Calculated properties

Compound & Symmetry & System & Theory & E$_{vac}$ − E$_{CBM}$ [eV] \\
\hline
trigonal barium iridium gallium oxide (BaIrGaO$_{6}$) & P312 & (11$\bar{2}$0) slab, 10.4-Å-thick slab & TM & 5.54 \\